Computed values

[DFT (r2SCAN)] Cu₂₄Ti₄OsMo₃Se₃₂ (space group I4̄2m): bulk modulus = 36 GPa
[r2SCAN+U] Mn₃TeO₈ (space group P1): bulk modulus = 182 GPa
[DFT (r2SCAN)] Ce2Ni3Ru3B4 (space group P2/m): bulk modulus = 213 GPa
[r2SCAN+rVV10] Th2Ge (space group I4/mcm): bulk modulus = 85 GPa